When Bi substituting for Mg (site 1 of 2) in Mg3H4O5 (space group P-3m1) (1 in 12) is calculated with r²SCAN+D3(BJ) (remark: doubtful: the result may have an error that comes from the set-up or the analysis), the ⟨d⟩ from the doped site to its 6 NNs is 2.408 angstrom.
We ran DFT-PBEsol on a F_N center (next to 4 Ta and 2 W) in N₂TaW (space group Pmm2, #25) (12.5% F substitution) (remark: doubtful: the result may have an error that comes from the set-up or the analysis) and found that its ⟨d⟩ from the doped site to its 6 NNs is 2.232 angstrom.
When a Nb_Ta center in PbS₂Ta (space group P6₃/mmc, #194) (25% Nb substitution) is calculated with DFT-PBEsol, the ⟨d⟩ from the doped site to its 6 NNs is 2.463 angstrom.
When Si substituting for As in KMg3ZnAsO3 (space group Amm2) (1 in 4) is calculated with DFT-PBE, the ⟨d⟩ from the doped site to its 6 NNs is 2.816 angstrom and the volume change per atom is 3.776 %.
When a C_Ge center (site 1 of 3) in Ge₄S₃Se (space group Cm, #8) (sublattice concentration 1/16) is calculated with DFT-PBE, the ⟨d⟩ from the doped site to its 6 NNs is 2.709 angstrom and the volume change per atom is 10.54 %.
We ran DFT-PBEsol on Ca substituting for Sc (site 1 of 2) in Sc2Ga3AlN6 (space group P3m1) (25% Ca) (remark: doubtful: the cells may differ in a second way, such as a distortion that only some of them made, so their differences needn't come from the stated change) and found that its ⟨d⟩ from the doped site to its 6 NNs is 2.405 angstrom and its volume change per atom is 7.657 %.
We ran DFT-PBEsol on a Sn_Ti center in Hf₃N₅Ti₂ (space group R3̄m, #166) (25% Sn substitution) and found that its ⟨d⟩ from the doped site to its 6 NNs is 2.981 angstrom and its volume change per atom is 9.559 %.
When Bi substituting for Sn in Au2AgSn (space group P-6m2) (1 in 8) is calculated with DFT (LDA), the ⟨d⟩ from the doped site to its 6 NNs is 2.868 angstrom and the volume change per atom is 0.640 %.
We ran DFT-PBE on a Cd_Cu center (site 2 of 2) in Cu₂O₁₂S₃ (space group R3̄, #148) (sublattice concentration 1/4) and found that its ⟨d⟩ from the doped site to its 6 NNs is 2.301 angstrom and its volume change per atom is 2.097 %.
We ran DFT-PBE on a Pb_Sc center (site 2 of 2) in InN₄Sc₂Y (space group I4̄m2, #119) (sublattice concentration 1/8) (remark: doubtful) and found that its ⟨d⟩ from the doped site to its 6 NNs is 2.443 angstrom.
We ran DFT-PBEsol on a Se_N center (site 4 of 5) in CN₅Nb₃Ta₃ (space group P4mm, #99) (10% Se substitution) and found that its ⟨d⟩ from the doped site to its 6 NNs is 2.837 angstrom and its volume change per atom is 13.58 %.
When a Pb_Ti center in NbO₆Sr₂Ti (space group P4/mmm, #123) (sublattice concentration 1/4) is calculated with DFT-r2SCAN (remark: doubtful: the cell's symmetry or starting geometry may have kept it from a lower structure), the ⟨d⟩ from the doped site to its 6 NNs is 2.275 angstrom.
When a Cd_Sb center (site 2 of 2) in beta-Sb₂Te₃ (space group C2/m, #12) (sublattice concentration 1/12) is calculated with DFT-PBEsol, the ⟨d⟩ from the doped site to its 6 NNs is 3.076 angstrom and the volume change per atom is -0.491 %.
When a Hf_Sc center in O3-NaO₂Sc (space group R3̄m, #166) (sublattice concentration 1/7) is calculated with DFT-PBEsol (remark: doubtful), the ⟨d⟩ from the doped site to its 6 NNs is 2.110 angstrom.
We ran DFT-PBE on a Sb_Ti center in O₆Se₂Ti (space group P2₁/c, #14) (sublattice concentration 1/4) and found that its ⟨d⟩ from the doped site to its 6 NNs is 2.157 angstrom and its volume change per atom is 8.463 %.
We ran DFT-PBEsol on an I_Se center in Se (space group Pbam, #55) (12.5% I substitution) and found that its ⟨d⟩ from the doped site to its 6 NNs is 3.276 angstrom and its volume change per atom is 28.15 %.
We ran DFT-r2SCAN on a Hf_Ti center in C₂CrTi (space group R3̄m, #166) (sublattice concentration 1/7) and found that its ⟨d⟩ from the doped site to its 6 NNs is 2.212 angstrom.
We ran DFT-PBE on Si substituting for N (next to 6 Sc) in GaSc3N4 (space group P4/mmm) (25% Si) and found that its ⟨d⟩ from the doped site to its 6 NNs is 2.801 angstrom and its volume change per atom is 22.72 %.
When a Sb_Ge center in Ge₃O₈Si (space group R3̄, #148) (sublattice concentration 1/6) is calculated with DFT-r2SCAN (remark: doubtful), the ⟨d⟩ from the doped site to its 6 NNs is 2.110 angstrom.
When B incorporated on the Zn sublattice in orthorhombic Zn2Mg3O5 (space group Immm, No. 71) (1 out of 10) is calculated with DFT-PBE, the ⟨d⟩ from the doped site to its 6 NNs is 1.893 angstrom and the volume change per atom is 1.058 %.
We ran DFT-PBEsol on a Sb_Nb center (site 1 of 2) in CrN₃NbW (space group P3m1, #156) (25% Sb substitution) and found that its ⟨d⟩ from the doped site to its 6 NNs is 2.866 angstrom and its volume change per atom is 10.65 %.